Computed values

HfCoAl5 in P4/mmm, neutral point defect Al_Hf, vs. pure elements, 28 atoms/cell
functional: WC
remark: doubtful: it includes the strain energy of another functional's geometry
formation energy: 2.2 eV

Zr3In2Ga in P4/mmm
functional: PBEsol
density of states within about 0.4 eV of the Fermi level: 0.680 states/eV per atom
shear modulus (Hill average): 51.34 GPa
Young's modulus (Hill average): 132.9 GPa
elastic constant C11: 167.7 GPa
elastic constant C12: 70.51 GPa
elastic constant C13: 83.59 GPa

ZnSb2 in P21/c, (001) surface, 12.9 Å film
functional: r²SCAN
surface energy: 0.5 J/m²

Sc5CoAg4 in P4/mmm, (110) surface, 9.2 Å film
functional: PBEsol
density of states within about 0.2 eV of the Fermi level: 0.929 states/eV per atom
largest spin moment on one atom: 0.000 μB

Sc6Ru5Co in Immm, (001) surface, 6.7 Å film
functional: r²SCAN
mean distance to the nearest neighbour: 2.708 Å
distance between the film's outermost nuclei: 4.450 Å
shortest distance between two atoms: 2.666 Å

Heusler TiCu2In, neutral point defect Vac_In, supercell of 32 atoms
functional: PBEsol
density of states within about 0.4 eV of the Fermi level: 0.498 states/eV per atom

TaVB4(11-20) surface in P6/mmm, thickness t = 9.1 Å
functional: HSE12s
work function: 4.9 eV

Ti2Cu3Si in P63/mmc, (10-10) surface, 4.2 Å film
functional: PBEsol+DMFT
calculated band gap: 0.0 eV